Calculated properties

With PBEsol, we obtain for Pb5S2SeTe2 in C2/m a theoretical Eg of 0.37 eV.
With r2SCAN, we obtain for ZrPd6In in P4/mmm an a-axis length of 4.006 Å and a c-axis length of 8.004 Å.
Calculations on a (100) surface slab of LaAg2Zn2 (thickness ≈ 8 Å, indices referred to the ordered cell) with SOGGA yield a workfunction of 3.56 eV.
With PBEsol, we obtain for the (101) surface of Tl2PtCl4Br2 in I4/mmm (17.1 Å film) an IP of 6.53 eV.
Calculations on a (001) surface slab of ScAs (thickness ≈ 14 Å, Lu substituted for the outermost Sc) with HSE06 (remark: doubtful) yield a workfunction of 4.11 eV.
Calculations on the point defect Ge(In) in InGa5S6 in P3m1 (substituted fraction x = 1/4) with r2SCAN+rVV10 yield a ΔE_sub of 1.71 eV.
With SevenNet-l3i5 (machine-learned potential), we obtain for the (110) Sc5ZrAu4 surface in P4/mmm (9.3 Å thin film) a surface energy γ of 0.74 J/m2.
With OFR2, we obtain for the point defect Vac(V)^{0} (site 5 of 6) in ordered V7W0.5Mo0.5 in Cmmm (32 atoms per supercell, pure elements as reference) (remark: doubtful: it includes the strain energy of another functional's geometry) an energy of formation of 3.10 eV.
Calculations on the point defect Hg(In) in ZnIn2 in Fm-3m (substituted fraction x = 1/16) with r2SCAN+SOC (remark: doubtful) yield a DOS within ~0.4 eV of EF of 0.329 states/eV per atom.
Calculations on TaCo in P63/mmc with r2SCAN yield a DOS within ~0.4 eV of EF of 1.105 states/eV per atom.
With PBEsol, we obtain for the point defect V(O)^{0} (4-fold site) in ordered Hf0.75Zr0.25O2 in P-42m (24 atoms per supercell, pure elements as reference) an energy of formation of 6.17 eV.
Calculations on PbSi4Ge4C in P1 with HSE06 yield a volume per atom of 20.3 Å³ per atom.
Calculations on KTlLiRhF6 in F-43m with PBEsol yield an orientationally averaged electronic relative permittivity εr,∞ of 3.076, an orientationally averaged refractive index in the long-wavelength limit of 1.754 and a birefringence (ne − no) of 0.000.
With PBEsol, we obtain for the (100) MnPd4Cu4 surface in I4/mmm (7.9 Å thin film) a workfunction of 4.81 eV.
With r2SCAN, we obtain for the point defect F(C) in B1 HfC (x_F = 3.7%) a DOS within ~0.4 eV of EF of 0.150 states/eV per atom.
With r2SCAN, we obtain for a (110) surface slab of LaY3In2 (~9 Å thick ({10-10} of the parent hexagonal lattice), outermost In replaced by Al) a workfunction of 3.41 eV.